r2SCAN gives BiTaO3Se (P21/m) an atomic volume of 19.0 Å3/atom. r2SCAN predicts that RhBe3 (P6_3/mmc) (spin polarization neglected) has an atomic volume of 9.3 Å3/atom.